Calculated properties

Task: estimate the DFT-HSE06 result for the hexagonal W3Te2Se4(0001) surface (P-6m2, hexagonal) (Se-terminated, with W, Se and Te beneath, from the bulk band edges).
Answer: conduction band minimum below the vacuum level 3.84 eV

Task: estimate the DFT-r2SCAN result for the rhombohedral Ba4ZrO6(10-11) surface (R-3c, rhombohedral) (O-terminated, with 2 Ba beneath, from the bulk band edges).
Answer: conduction band minimum below the vacuum level -0.28 eV